Computed values

* tetragonal BaLa₃ (space group P4/mmm), (110) slab, thickness t = 5.2 Å: DFT-PBEsol N(E) within ~0.2 eV of EF 1.800 states/eV per atom
* rhombohedral NiAgAl₃ (space group R3m): MACE-MPA-0 (machine-learned potential) C44 34.00 GPa, ν_VRH 0.349, longitudinal wave speed cL in a polycrystal 5.062 km/s, vt (polycrystal) 2.435 km/s, Debye temperature from elastic constants 327.9 K
* tetragonal LiVO₂ (space group I4₁/amd), neutral lithium interstitial (Liᵢ), 32 atoms/cell: WC N(E) within ~0.4 eV of EF 0.468 states/eV per atom, total spin moment per cell 0.000 Bohr magnetons, max. atomic spin moment ms 1.602 Bohr magnetons
* cubic Mg₃AgIn (space group Pm3̄m), neutral silver antisite on the indium site (AgIn), 30-atom supercell, referenced to the pure elements: DFT (LDA) (remark: doubtful: it includes the strain energy of another functional's geometry) defect formation enthalpy ΔHf -0.3 eV
* monoclinic TaNi₆Cu₅ (space group P2/m), neutral missing copper atom (VCu) (next to 3 Cu, 8 Ni and 1 Ta), 24-atom supercell, referenced to the pure elements: DFT-HSE06 (remark: doubtful: it includes the strain energy of another functional's geometry) defect formation enthalpy ΔHf 1.6 eV
* Ti4MoWP4 (space group P4/m): r2SCAN-L volume per atom 14 Å³ per atom
* Ti4NiAl7 (space group Immm), (001) surface, 18.0 Å film: HSEsol (remark: doubtful: it includes the strain energy of another functional's geometry) surface formation energy 2.0 J/m^2
* cubic TaRhCu₄ (space group F4̄3m): DFT-HSE06 calculated Eg 0.0 eV